Q: What does r2SCAN+rVV10 give for Pd2In3 (P-3m1)?
A: The modulus of rigidity (G) is 46 GPa and the Young's modulus of elasticity is 121 GPa.